{"compound": "Ni3P(100) grown on PtSe2(0001)", "method": "r2SCAN+rVV10", "ideal work of separation [J/m2]": 1.30, "shortest film–substrate distance [Å]": 2.20, "Φ(Ni3P) − Φ(PtSe2) [eV]": -0.18}
{"compound": "Pd(111) on top of delafossite-structured PdCoO2(01−12)", "method": "r2SCAN+rVV10", "ideal work of separation [J/m2]": 2.18, "work of adhesion (capped at twice the metal surface energy) [J/m2]": 2.18, "Young–Dupré contact angle [°]": 81, "interface distance d_int [Å]": 1.89}
{"compound": "LiPb(10-11) grown on GeS(001)", "method": "r2SCAN+rVV10", "shortest film–substrate distance [Å]": 2.33, "interface dipole barrier [eV]": -1.49}
{"compound": "vertical WSSe/ZrSe2 heterostructure of monolayers", "method": "r2SCAN+rVV10 with HSE06 band edges", "electron barrier from ZrSe2 into WSSe [eV]": 1.537}
{"compound": "Cmcm LaRh(010) on Fm-3m NaH(100)", "method": "r2SCAN+rVV10", "remark": "this method failed a lab check: work of separation", "ideal work of separation [J/m2]": 0.38}
{"compound": "P-4m2 AlGaAs2(112) [zincblende (110)] on Fm-3m ScN(100)", "method": "r2SCAN+rVV10 with HSE06 band edges", "hole barrier from AlGaAs2 into ScN [eV]": 0.53, "electron barrier from ScN into AlGaAs2 [eV]": 1.36}
{"compound": "MgF2(101) grown on Ru(0001)", "method": "r2SCAN+rVV10", "remark": "an idealized interface; this method failed its lab check", "relaxed-ion inverse interface capacitance [m²/F]": -2.4, "ΔEOT in the static (relaxed-ion) limit [Å]": -0.8}
{"compound": "HfPd3/GaAs(100) interface", "method": "r2SCAN with HSE06 band edges", "remark": "this method failed its lab check", "n-type barrier height [eV]": 0.72, "p-type barrier height [eV]": 0.50}
{"compound": "TaN(10-10) [P-6m2] grown on ZnSnSb2(100)", "method": "r2SCAN+rVV10", "shortest film–substrate distance [Å]": 3.03, "interface dipole barrier [eV]": 0.99}
{"compound": "MgSiAs2(110) on an AgAlSe2(110) substrate, lattice match 2", "method": "HSE06", "remark": "this method missed its lab check", "hole barrier from MgSiAs2 into AgAlSe2 [eV]": 0.65, "electron barrier from AgAlSe2 into MgSiAs2 [eV]": 0.09}
{"compound": "NdPt2(100) grown on tetragonal GeO2(100)", "method": "r2SCAN+rVV10", "shortest film–substrate distance [Å]": 2.29, "interface dipole barrier [eV]": -3.75}
{"compound": "HfGe/AlGaAs2(110) interface", "method": "r2SCAN with HSE06 band edges", "remark": "this method failed its lab check", "n-type barrier height [eV]": 0.82, "p-type barrier height [eV]": 0.92}
{"compound": "CuZn(110) on top of BaO-terminated cubic perovskite-structured BaTiO3(001)", "method": "r2SCAN+rVV10", "remark": "this method failed a lab check: a work of adhesion's change between two substrates", "ideal work of separation [J/m2]": 0.66, "work of adhesion (capped at twice the metal surface energy) [J/m2]": 0.66, "Young–Dupré contact angle [°]": 126}
{"compound": "BAs(110) grown on HfSe2(0001)", "method": "r2SCAN+rVV10", "ideal work of separation [J/m2]": 0.29, "shortest film–substrate distance [Å]": 3.55, "interface dipole barrier [eV]": -0.05}
{"compound": "Cu6Sn5(100) grown on cubic ZrO2(110)", "method": "r2SCAN+rVV10", "shortest film–substrate distance [Å]": 2.11, "interface dipole barrier [eV]": 1.65}
{"compound": "Pt3Zn/Si(110) interface", "method": "r2SCAN", "γ_int [J/m2]": -2.38}
{"compound": "SiC(110) [F-43m] on a BP(110) substrate", "method": "r2SCAN+rVV10", "hole barrier from SiC into BP [eV]": -1.56}
{"compound": "NiAl(110)/HgCdTe2(100) [zincblende (110)] interface", "method": "r2SCAN+rVV10 with HSE06 band edges", "remark": "this method failed a lab check: a barrier's change between two metals on one substrate", "n-type barrier height [eV]": -0.47, "p-type barrier height [eV]": 0.91}
{"compound": "a-Ga0.7Zr0.3O1.65/GaN insulator-semiconductor interface", "method": "dielectric-dependent PBE0", "remark": "a learned potential made the glass", "calculated dielectric film band gap (Eg) [eV]": 5.302}
{"compound": "SrF2(111) grown on Ir(111)", "method": "r2SCAN+rVV10", "remark": "an idealized interface; this method failed its lab check", "relaxed-ion inverse interface capacitance [m²/F]": -0.6, "ΔEOT in the static (relaxed-ion) limit [Å]": -0.2}
{"compound": "Mg on 3C-SiC(001)", "method": "r2SCAN", "γ_int [J/m2]": 1.71}
{"compound": "amorphous Mg0.8Si0.2O0.87N0.22 on GaN", "method": "r2SCAN with hybrid band edges", "remark": "a learned potential made the glass", "hole barrier from GaN into Mg0.8Si0.2O0.87N0.22 [eV]": 0.605}
{"compound": "a-ZrO2 covered by crystalline Hf3VN4", "method": "r2SCAN", "remark": "a learned potential made the glass; this method failed its lab check", "effective workfunction Φ_eff [eV]": 3.532}
{"compound": "GaP(110) on a BeTe(110) substrate", "method": "HSE06", "remark": "this method missed its lab check", "electron barrier from BeTe into GaP [eV]": -0.57}
{"compound": "VP on O-terminated diamond(111)", "method": "r2SCAN", "γ_int [J/m2]": -4.62}
{"compound": "junction between AlxGa1−xAs (x = 0.6875) and AlxGa1−xAs (x = 0.5625), strained to Al0.6875Ga0.3125As (001)", "method": "HSE06 + SOC", "electron barrier from Al0.6875Ga0.3125As into Al0.5625Ga0.4375As [eV]": 0.059, "hole barrier from Al0.6875Ga0.3125As into Al0.5625Ga0.4375As [eV]": -0.073, "calculated band gap of Al0.6875Ga0.3125As [eV]": 1.968, "calculated band gap of Al0.5625Ga0.4375As [eV]": 1.954}
{"compound": "a-SiO2 covered by AuTi", "method": "r2SCAN with HSE06 band edges", "remark": "a learned potential made the glass; doubtful", "p-type barrier height [eV]": 5.104}
{"compound": "VIr3/AlGaN2(0001) interface", "method": "r2SCAN", "γ_int [J/m2]": 2.32}
{"compound": "a-SiO2/largely crystalline HfO2 stack with a dipole layer of SrO_x, 3.6×10¹⁴ cations cm⁻²", "method": "r2SCAN with HSE06's opening", "remark": "a learned potential made the glass; this method failed its lab check", "calculated slab band-gap energy [eV]": 4.962}
{"compound": "Sn-doped type-B NiSi2/Si(111) interface (Sn on Si site)", "system": "1.95×10¹⁴ per cm²", "method": "r2SCAN", "remark": "an idealized interface; this method failed its lab check", "site energy w.r.t. the main interface site (substitutional, bulk-like Si) [eV]": 0.26, "energy at the substitutional site in the sixth Si atomic layer relative to the main interface site [eV]": 0.26, "energy at the substitutional site in the third Si atomic layer relative to the main interface site [eV]": 0.24, "energy difference ΔE (substitutional site in the 2nd Si atomic plane minus main interfacial site) [eV]": 0.23, "energy on the substitutional site in the first atomic layer of Si relative to the main interface site [eV]": 0.22, "site energy w.r.t. the main interface site (substituting for Si, 1st NiSi2 atomic layer) [eV]": 0.00}
{"compound": "R-3m Al4C3(0001) on R3m MoS2(0001)", "method": "r2SCAN+rVV10 with HSE06 band edges", "hole barrier from Al4C3 into MoS2 [eV]": 0.75, "electron barrier from MoS2 into Al4C3 [eV]": 1.48}
{"compound": "InGaO3(0001) grown on MgV2O6(10-1)", "method": "r2SCAN+rVV10", "ideal work of separation [J/m2]": 1.07, "shortest film–substrate distance [Å]": 1.92, "interface dipole barrier [eV]": 0.28}